## m-zirconium oxide, C–Ga complex (C_O–Ga_Zr), charge 0, spin 1/2, on the O site with 3 Zr at a mean 2.09 Å, about C1 symmetry, nucleus: O with 1 C at 1.43 Å and 3 Zr at 2.17 to 2.30 Å, 1.43 Å from the atom with the most spin
PBEsol on HSE06 geometries results
remark: this charge is never the stable one
isotropic hyperfine interaction with the oxygen-17 nucleus: -3.14 MHz
¹⁷O anisotropic hfi parameter (A∥ − a)/2: -14.9 MHz
¹⁷O CQ: -5.98 MHz
site spin magnetisation (Voronoi-cell integration): 0.096 electrons

## alpha-aluminium oxide in R-3c, #167, C–Cl complex (C_Al–Cl_O), charge +1, spin 1/2, about C1 symmetry, nucleus: O with 1 C at 1.41 Å and 3 Al at 1.90 to 2.17 Å, 1.41 Å from the atom with the most spin
r²SCAN on HSE06 geometries results
remark: in a test radical the isotropic part was over 25% off the all-electron value
isotropic hyperfine interaction with the oxygen-17 nucleus: -37.8 MHz
¹⁷O anisotropic hfi parameter (A∥ − a)/2: -11.6 MHz

## monoclinic hafnium dioxide, Ba–Cu complex (Ba_Hf–Cu_i), charge 0, spin 1/2, about C1 symmetry, nucleus: O with 1 Cu at 1.93 Å and 3 Hf at 2.13 to 2.21 Å, 1.93 Å from the atom with the most spin
HSE06 hybrid DFT results
isotropic hyperfine interaction with the oxygen-17 nucleus: -34.5 MHz
¹⁷O anisotropic hfi parameter (A∥ − a)/2: -17.5 MHz
¹⁷O CQ: -3.07 MHz
EFG asymmetry parameter η: 0.63
site spin magnetisation (Voronoi-cell integration): 0.095 electrons
site-projected net spin of s character (PAW sphere): 0.005 electrons